DFT (r2SCAN) run on BiSb2Te3 (#164) finished: shear modulus G = 15 GPa, elastic modulus = 37 GPa
DFT (r2SCAN) run on UCd2O5 (#15) finished: shear modulus G = 26 GPa, elastic modulus = 71 GPa
r2SCAN+U run on holmium iron garnet (Fe5Ho3O12) finished: shear modulus G = 78 GPa, elastic modulus = 204 GPa
DFT (r2SCAN) run on ordered Mg0.5Zn0.5O (#156) finished: shear modulus G = 46 GPa, elastic modulus = 125 GPa